lone Al atom on free-standing graphene with a divacancy edge-decorated by one H per rim atom (4 rim atoms), at the transition state for passing through by r2SCAN+rVV10 -> shortest aluminum–hydrogen distance 1.82 Å